Simulation summary

According to HSE06 hybrid DFT, the (001) surface of strontium mononitride (SrN) (C2/m, monoclinic) (6.6 Å thick film) (remark: doubtful) has a calculated energy band gap of 0.24 eV.
According to r2SCAN meta-GGA, Pb3CdZr5 (P6_3/mcm, hexagonal) has a density of states within about 0.4 eV of the Fermi energy of 0.726 states/eV per atom.
According to HSE06 hybrid DFT, a thin (110)-oriented layer of AlZn2La3 (~13 Å thick) has a calculated energy band gap of 0.00 eV.
According to DFT (PBEsol), a neutral missing Ta atom in W2NbTaC3 (R3m, rhombohedral) (28-site supercell) has a density of states within about 0.4 eV of the Fermi energy of 0.385 states/eV per atom.
According to r²SCAN+D3(BJ), H4MnSOCl2 (C2, monoclinic) has a maximum spin magnetic moment on a single atom of 4.533 Bohr magnetons.
At the HISS level, GaAlSeS (P-3m1) (remark: doubtful: the cells may differ in a second way, such as a distortion that only some of them made, so their differences needn't come from the stated change) shows a calculated energy band gap of 2.32 eV.
At the GAM level, Na substituting for Hf in Al3Ti2Hf2 (Cmmm, orthorhombic) (on 1 of 8 sublattice sites) shows a density of states within about 0.4 eV of the Fermi energy of 0.693 states/eV per atom.
At the HSE06 hybrid DFT level, a neutral missing Co atom in Co3LuB2 (P6/mmm, hexagonal) (36-site supercell) shows a density of states within about 0.4 eV of the Fermi energy of 0.293 states/eV per atom.
At the HSE06+D3 level, a two-dimensional structure of ordered Hf0.4Zr0.6Se2 (C2/m, monoclinic) (thickness 1 layer) shows a calculated lowest direct band-gap energy E_dir of 1.233 eV.
At the r2SCAN meta-GGA level, the (11-20) surface of Pb3Sn2STe4 (R3m) (8.9 Å film) shows a CBM depth below vacuum of 3.65 eV.
According to HSE06 hybrid DFT, the (11-20) surface of Cs5AuAs2 (R-3m) (6.1 Å film) has a surface energy per unit area of 0.14 J m-2.
At the PET-OMat-S (machine-learned potential) level, a neutral missing Ga atom in Ga2Ni2Ca (I4/mmm, tetragonal) (25-atom supercell, referenced to the pure elements) shows an E_f of 1.80 eV.
According to BLYP, CrRbF6 (R-3, rhombohedral) has a net magnetic moment μ of 0.12 μ_B/atom.
According to DFT (PBEsol), ScHfPd4Ga2 (P-6m2) has a density of states within about 0.4 eV of the Fermi energy of 0.536 states/eV per atom.
According to r²SCAN+rVV10, the (10-10) surface of MnCuGa (P-62m) (20.1 Å film) (remark: doubtful: it includes the strain energy of another functional's geometry) has a surface energy per unit area of 1.61 J m-2.
According to r²SCAN-L, Pb substituting for Zn in kesterite-type CZGeS (on 1 of 5 sublattice sites) (remark: doubtful: it includes the strain energy of another functional's geometry) has a substitution energy of 1.73 eV.
At the WC level, Ca2SrBa9 (P4/mmm, tetragonal) shows a density of states within about 0.4 eV of the Fermi energy of 1.097 states/eV per atom.
According to DFT (PBEsol), ordered InP0.5Sb0.5 (I-42d, tetragonal) has a lowest ω_opt(Γ) (< 0 if imaginary) of 45.49 cm^-1.
According to MS-PBEl, Pt3Fe2(010) surface (Fdd2, orthorhombic) (12.9 Å thick film) (remark: doubtful: the cells may differ in a second way, such as a distortion that only some of them made, so their differences needn't come from the stated change) has a density of states within about 0.2 eV of the Fermi energy of 0.792 states/eV per atom, a spin polarisation near the Fermi level of -48.35 % and a maximum spin magnetic moment on a single atom of 3.261 Bohr magnetons.
According to r2SCAN meta-GGA, a neutral missing Ge atom (next to 6 Hf and 3 Mo) in MoHfGe (P31m, trigonal) (27-site supercell) has an average outward movement of the atoms coordinating the defect site of 0.004 angstrom and a maximum host-atom displacement of 0.100 angstrom.
At the r2SCAN meta-GGA level, the (110) surface of Cr8Co (I4/mmm) (11.9 Å film) (remark: doubtful) shows a WF of 4.80 eV.
According to HISS, cubic perovskite TlMnCl3 (Pm-3m) has a calculated maximum bandgap in the neighbourhood of the Fermi energy of 5.543 eV, a calculated ε(lowest unoccupied) − ε(highest occupied) of 5.543 eV and a maximum spin magnetic moment on a single atom of 4.598 Bohr magnetons. When TlMnCl3 (phase not stated) is measured, the ordered moment is 4.7 μB (for Mn, 77 K).
At the SCAN+rVV10 level, Ni2PdSc3 (P4/mmm, tetragonal) shows a density of states within about 0.2 eV of the Fermi energy of 0.579 states/eV per atom.
At the HSE12s level, TiLiRb2Cl6 (P-3m1, trigonal) shows a net magnetic moment μ of 0.10 μ_B/atom.